DFT results

Task: estimate the r2SCAN+rVV10 result for bare TiO2-terminated tetragonal SrTiO3(001) after adsorption of 0.8 HBr per nm² (1.21 nm² cell) (remark: from a provisional projection).
Answer: ICOHP(H-O), mean for added H bonded to 1 O -9.45 eV and mean hydrogen–oxygen bond order (ICOBI) for added hydrogen bound to 1 O 0.78

Q: What does r2SCAN+rVV10 give for initially bare Cu2O(111), after adsorbing 7.3 HBr per nm² (1.24 nm² cell) (remark: a rebuilt layer, which a real surface needn't reach; from a provisional projection)?
A: The ICOHP(H-O), mean for added H bonded to 1 O is -9.03 eV and the mean hydrogen–oxygen bond order (ICOBI) for added hydrogen bound to 1 O is 0.75.

Q: What does r2SCAN+rVV10 give for initially bare anatase TiO2(001), after adsorbing 3.1 HCl per nm² (1.28 nm² cell) (remark: a rebuilt layer, which a real surface needn't reach; from a provisional projection; the starting surface has a lower form)?
A: The ICOHP(H-O), mean for added H bonded to 1 O is -9.08 eV and the mean hydrogen–oxygen bond order (ICOBI) for added hydrogen bound to 1 O is 0.71.

Q: What does r2SCAN+rVV10 give for initially bare hexagonal La2O3(0001), after adsorbing 5.8 HBr per nm² (1.20 nm² cell) (remark: a rebuilt layer, which a real surface needn't reach; from a provisional projection)?
A: The ICOHP(H-O), mean for added H bonded to 1 O is -9.37 eV and the mean hydrogen–oxygen bond order (ICOBI) for added hydrogen bound to 1 O is 0.74.